Crystal	Symmetry	System	Functional	Remark	Result
CeHf3Si4	Pm	+0.5% uniaxial strain along [100]	SevenNet-l3i5 (machine-learned potential)	-	volume 18.5 Å³/atom
monoclinic AlRbPBr	Cc	-	PBE+D3(BJ)	-	electron effective mass 0.30 m_e
monoclinic BiPb2PS6	C2/m	-	RPBE	doubtful	density of states within about 0.2 eV of the Fermi level 0.273 states/eV per atom
hexagonal WO3	P6/mmm	-	LAK	doubtful: it includes the strain energy of another functional's geometry	energy relative to the Im-3 structure 8.96 meV/atom